Calculated properties

Q: What does LAK on r2SCAN geometries give for an O atom (bonded to 2 Ga and 1 Zn; 2.94 Å from the defect) at interstitial H (charge +1; as a hydroxyl; nearest metals In at 2.4 Å, In at 2.6 Å, Ga at 2.9 Å, In at 3.0 Å and Ga at 3.1 Å) in amorphous InGaZnO4 (remark: such values missed their lab check; a learned potential made the glass)?
A: The ¹⁷O quadrupole coupling C_Q (eQV_zz/h) is 5.50 MHz.